DFT results

Task: estimate the hybrid DFT (HSE06) result for iron in an interstitial position in beta-Si3N4 (charge -2, spin 1, about Cs symmetry, nucleus: Si with 4 N at 1.79 to 1.89 Å and 1 Fe at 2.29 Å, 2.29 Å from the atom with the most spin, mean of 2 alike) (remark: the isotropic part lacks core polarization).
Answer: ²⁹Si isotropic hyperfine coupling constant 67.4 MHz and axial component b of the ²⁹Si hyperfine tensor (A∥ = a + 2b) 2.59 MHz

Q: What does transition-state theory on r2SCAN+rVV10 give for the reaction HfCp2Cl2 → Hf(C5H5)2Cl* + Cl* (HfCp2Cl2 = dichlorobis(cyclopentadienyl)hafnium) at a full inhibitor layer of (dimethylamino)trimethylsilane (bound by SiMe3(NMe2) → SiC5H14N* + ½ H2; 2.0 per nm²) on pristine W(110) (surface cell area 1.48 nm², p = 10 Pa) (remark: not checked against measurements; its electronic state is in doubt; the inhibitors move aside, over an unknown barrier; with estimated vibrations)?
A: The log₁₀ of the Arrhenius prefactor for the surface reaction starting from the adsorbed state, in s⁻¹, at 250 °C is 12.0 and the log10 k_fwd (k_fwd in s⁻¹, adsorbed reactant) at 250 °C is 1.5.

Q: What does HSE06 on r2SCAN geometries give for an In atom (bonded to 5 O; to 6 O without the defect; 2.58 Å from the defect) at an O vacancy holding one H (charge -1; as H on metal; the missing O was bonded to 3 Ga; nearest metals In at 1.6 Å, Zn at 1.7 Å, In at 2.6 Å, Ga at 2.7 Å and Zn at 3.9 Å) in amorphous In-Ga-Zn oxide (In:Ga:Zn = 1:2:1) (remark: such values missed their lab check, which had only other elements; a learned potential made the glass; metals trap two of the electrons, and in HSE06 such forms are almost never as stable as charge +1)?
A: The ¹¹⁵In nuclear quadrupole coupling constant (C_Q) is 151 MHz.

Q: What does PBE0-D3(BJ)/SMD//B3LYP-D4 with no outer waters give for the aqueous conversion of [Cu(C2H7NO)(OH)(H2O)2]⁺ (square pyramidal, doublet, ligand bound by 1 alcohol OH and 1 amine N, protonated at coordinated alcohol O) to [Cu(C2H6NO)(H2O)2]⁺ (square planar, doublet, ligand bound by 1 alcohol O and 1 amine N) (balanced by liquid water; ligand, in any protonation state: ethanolamine) (remark: not checked against measurements)?
A: The ΔG⦵ at 25 °C is -3.2 kJ mol⁻¹.

Task: estimate the DFT (r2SCAN) result for an In atom (bonded to 6 O at 2.08 to 2.31 Å) in non-crystalline InGaZnO4 formed by cooling at 270 kelvin per picosecond (quenched sample no. 8, free of defects) (remark: such values missed their lab check, which had only other elements; a learned potential made the glass).
Answer: ¹¹⁵In nuclear quadrupole coupling constant (C_Q) -135 MHz and quadrupolar asymmetry 0.54

Task: estimate the transition-state theory with Eckart tunneling on ωB97M-V//ωB97X-D3(BJ) result for the ligand redistribution SnCl4(g) + SiH2Cl2(g) → SnHCl3(g) + SiHCl3(g) (remark: not checked against measurements).
Answer: log10 of the per-collision reaction probability at 100 °C in the high-pressure limit -24.0, log10 of the per-collision reaction probability at 200 °C in the high-pressure limit -20.1, log10 of the per-collision reaction probability at 300 °C in the high-pressure limit -17.6 and log10 of the per-collision reaction probability at 400 °C in the high-pressure limit -15.8

Task: estimate the optB88-vdW//rev-vdW-DF2 result for the breakup of surface-bound HCO into an adsorbed CO fragment and one hydrogen adatom on the scandium/silicon-terminated (010) face of ScSi (c the shortest axis, b the longest) (remark: not checked against measurements; the program warned about an electronic state).
Answer: Δ_rE for separately adsorbed species 0.00 eV

Q: What does PBEsol + Boltzmann transport with a constant mean free path give for PtSbS (space group P213) (r2SCAN structure) (remark: the same calculation in r2SCAN missed its lab check; the mean Hall coefficient's sign depends on the scattering that is assumed)?
A: The low-field ordinary Hall constant at 295 K (positive if hole-like) is 3.57 ×10⁻¹⁰ m³/C.

Task: estimate the HSE06-D3(BJ)//r2SCAN+rVV10 with a ωB97M-V cluster correction result for the etch step (*Si)2(*SiH)Si(NH2) + H2O(g) + H2O(g) → (*Si)2(*SiH)Si(OH) + H2O(g) + NH3(g) (H2O replacing NH2, with a second H2O as the proton's relay) on Si(100)-(2×1) fully covered by NH2–Si–Si–H dimers, all oriented the same way within the row (simulation cell of 1.18 nm²) (remark: not checked against measurements).
Answer: energy change on co-adsorbing the two unreacted molecules (negative means bound) -1.07 eV, relative energy of the separated products (separated reactants = 0) -0.41 eV, relative energy of the adsorbed product state (separated reactants = 0) -1.05 eV and total desorption energy of the two gaseous products 0.64 eV

Q: What does scalar-relativistic LDA give for a pair of neutral S and W atoms in vacuum (lowest-lying state found, central collision (b = 0), energy in the centre-of-mass frame) (remark: not checked against measurements; lacks spin-orbit coupling, which matters here)?
A: The minimum approach distance at an energy of 1 eV is 1.590 Å, the minimum approach distance at an energy of 3 eV is 1.549 Å, the minimum approach distance at an energy of 10 eV is 1.447 Å, the minimum approach distance at an energy of 30 eV is 1.284 Å, the minimum approach distance at an energy of 100 eV is 1.039 Å and the minimum approach distance at an energy of 300 eV is 0.812 Å.

Q: What does rev-vdW-DF2 give for the reaction 5 Rh(acac)3(g) + 3 SiHCl3(g) + 21/2 H2(g) → Rh5Si3(s) + 15 CH3CCH(g) + 15 CH2CO(g) + 9 HCl(g) + 15 H2O(g) (acac: acetylacetonate) (remark: this method missed its lab check, putting depositions too far uphill)?
A: The reaction energy (electronic) is 47.67 eV, the reaction free energy at 200 °C with each gas at 1 bar is 15.11 eV, the reaction free energy at 300 °C with each gas at 1 bar is 8.83 eV and the reaction free energy at 400 °C with each gas at 1 bar is 2.63 eV.

Task: estimate the r2SCAN-D4//ωB97X-D3(BJ) result for the gas-phase dissociative ionization e⁻ + SnMe(SiH3) → Sn(SiH3) + CH3⁺ + 2 e⁻ (remark: not checked against measurements).
Answer: thermochemical onset at 0 K 12.22 eV

Task: estimate the transition-state theory on rev-vdW-DF2//r2SCAN+rVV10 result for the reaction [C5H7O2]* + Ru(EtCp)2 → EtCp* + [C5H7O2]Ru(EtCp)* (Ru(EtCp)2 = bis(ethylcyclopentadienyl)ruthenium) at a full inhibitor layer of acetylacetone (enol) (bound by Hacac + OH* → C5H7O2* + H2O; 3.0 per nm²) on hydroxylated monoclinic ZrO2(-111) facet bearing 4.5 bridging OH groups per square nanometer (surface cell area 1.33 nm², p = 10 Pa) (remark: not checked against measurements; from a constrained structure, not a true saddle; with estimated vibrations).
Answer: log10 k_fwd (k_fwd in s⁻¹, adsorbed reactant) at 250 °C -46.2

Task: estimate the HSE06+rVV10 on r2SCAN+rVV10 geometries result for one Sn adatom on free-standing monolayer 1H-MoS2 with a pore made by emptying the three S columns around one ring (remark: not checked against measurements; leaving the opening costs more).
Answer: permeation barrier across the sheet, referenced to the landing site 1.20 eV

Task: estimate the hybrid DFT (HSE06) result for a substitutional germanium impurity at the aluminum site in α-Al2O3 (charge state -1).
Answer: smallest eigenvalue of the on-site force-constant matrix of Ge 9.9 eV/Å², middle eigenvalue of the on-site force-constant matrix of Ge 14.9 eV/Å² and Ge self-force constant along the stiffest principal axis 15.0 eV/Å²

Q: What does r2SCAN+rVV10 give for the TaN/o-Hf0.5Zr0.5O2/TaN stack in short circuit ((001)-oriented Pca2_1 film, Ta-terminated (111) electrodes) (8 cation planes thick, ordered alloy, rock-salt TaN strained to fit the film, abrupt single-domain model, polarization counted from cubic fluorite, polarized from bottom to top, with one O vacancy in the outermost layer at the bottom interface, one per 79 Å², neutral cell, planes counted from the interface that the polarization points away from) (remark: not checked against measurements; an electrode reconstructed)?
A: The layer-averaged cation Bader charge (cation layer 7) is 2.66 e and the layer-averaged cation Bader charge (cation layer 8) is 2.15 e.